First-principles data

crystal	system	functional	remark	result
gaseous ZrH2F2	name: difluorodihydridozirconium	PBE0-D3(BJ)//ωB97X-D3(BJ)	not checked against measurements	vertical ionization energy 11.13 eV; adiabatic ionization energy (the cation is rearranged) 8.56 eV; vertical electron affinity 0.51 eV; adiabatic electron affinity 0.80 eV; anion vertical detachment energy 1.17 eV
amorphous InGaZnO$_{4}$ (a-InGaZnO$_{4}$)	O atom (bonded to 2 In and 1 Ga; 3.22 Å from the defect) at an O vacancy (charge 0; the missing O was bonded to 2 In and 1 Ga; nearest metals Ga at 1.7 Å, In at 1.9 Å, In at 2.7 Å, In at 3.5 Å and In at 3.6 Å)	r2SCAN	such values missed their lab check; a learned potential made the glass	quadrupole coupling C_Q of ¹⁷O 5.50 MHz; field-gradient asymmetry η 0.58
lone Re atom on free-standing graphene with a divacancy edge-decorated by one H per rim atom (4 rim atoms)	-	rev-vdW-DF2 on r2SCAN+rVV10 geometries	the same calculation in r2SCAN+rVV10 missed its lab check; a lower state that displaces an atom of the sheet isn't counted	energy relative to an adatom on the pristine sheet (at its deepest site) -3.01 eV
amorphous Si$_{42}$C$_{10}$O$_{64}$ cell representing H-free SiOC with 9 at.% C	one Xe atom, lowest-energy solute site in one amorphous cell, centred 3.55 Å from the nearest atom of the solute-free host, minimum solute–host separation r(Xe–O) = 3.56 Å	PBE0-D3(BJ) on r2SCAN+rVV10 geometries	not checked against measurements; the glass is a bond-switching model	solution energy (from the free gas, negative if bound) -0.49 eV
one Si atom on free-standing monolayer h-BN with a single N vacancy	the relaxed defect's two sides differ, and one is called the upper, at the transition state for passing through	rev-vdW-DF2 on r2SCAN+rVV10 geometries	-	net spin moment 1 μB
gas-phase dissociation TaCl3(OMe)⁺ → TaCl3⁺ + OCH3	-	ωB97M-V//ωB97X-D3(BJ)	not checked against measurements	dissociation energy at 0 K 5.58 eV
gaseous MoH2(SiH3)Cp(CO)2	-	ωB97X-D3(BJ)	-	dipole moment 4.00 D
aqueous etch step in which H2O, aided by the H$_{2}$PO$_{4}$⁻ ion, breaks the Si-O bond of the SiO$_{2}$ model cluster Si(OH)F$_{2}$-OSiH$_{3}$	explicit solvation by 3 further H2O, 1 mol dm⁻³ etchant, by an associative mechanism	PBE0-D3(BJ)/SMD//B3LYP-D4	this method missed its lab check; in ωB97M-V/SMD it lies below a neighboring minimum, so is no barrier from that side	Gibbs energy of the third transition state relative to the separated reactants (H transfer, 25 °C) 27.4 kJ/mol
Ru_i in amorphous Al$_{3}$O$_{3}$N	+3 charge state, Fermi level at the middle of the gap, averaged over supercells using the most stable site in each	PBEsol on r2SCAN geometries	not checked against measurements; a learned potential made the glass	solution energy (against bulk Ru) 5.08 eV; solution energy (against a free Ru atom) -2.69 eV
dissociative electron attachment to gas-phase WH$_{3}$ yielding WH$_{2}$⁻ + H	-	CCSD(T)//ωB97X-D3(BJ)	not checked against measurements	thermochemical threshold energy at 0 K 2.07 eV
SiO$_{2}$ on the (0001) and (000-1) surfaces of 4H-SiC	O atom (bonded to 2 Si at 1.62 Å with an angle of 166°; 2.3 Å from the defect's centre; 1.8 Å into the amorphous SiO2 from the interface at the C face (000-1) of 4H-SiC) at interstitial H (charge 0; spin moment 1 μB; 0.3 Å into the amorphous SiO2 from the interface at the C face (000-1) of 4H-SiC) in a stack	PBEsol ΔSCF on HSE06 geometries	atoms' shifts narrowly missed their lab check; one small model of the interface	initial-state part of the O 1s shift (relative to the same atom without the defect) 0.07 eV; final-state (screening) part of the O 1s shift (relative to the same atom without the defect) -0.03 eV
monoclinic (P21/c) HfO2 with Sc on 6.25% of the cation sites and compensating vacancies on 1.56% of the O sites	clamped to the polar phase's (001) plane at +3% biaxial strain, in its own lowest orientation, one quasi-random Hf30Sc2O63 cell	r2SCAN+rVV10	not checked against measurements	shortest edge of the pseudocubic cell 5.078 Å; middle edge of the pseudocubic cell 5.169 Å; longest edge of the pseudocubic cell 5.381 Å